First-principles data

crystal; space group; case; theory; absorptance of the freestanding film at 589 nm [%]; absorptance of the freestanding film at 193 nm [%]
Ga3NP2; #119; (100) surface plane, 3.6 Å film; GGA-PBEsol; 1.086; 9.893
scandium tantalate; #10; ultrathin sheet, 2 layers; rVV10; 0.000; 12.34
NaCl-type potassium bromide; -; (001) surface plane, 13.1 Å film; r²SCAN; 0.000; 3.839
SiN2; #205; (001) surface plane, 8.9 Å film; TASK; 0.000; 2.777
CsH2I; #59; (100) surface plane, 10.8 Å film; r²SCAN; 0.000; 11.62
lead metastannate; #12; (100) surface plane, 18.8 Å film; r²SCAN; 0.000; 21.55
CaPS3; C2/m; sheet, 1 layer; rev-vdW-DF2; 0.000; 12.24
SnPtS2Se2; #12; ultrathin sheet, 1 layer; HSE06+D3; 0.017; 12.36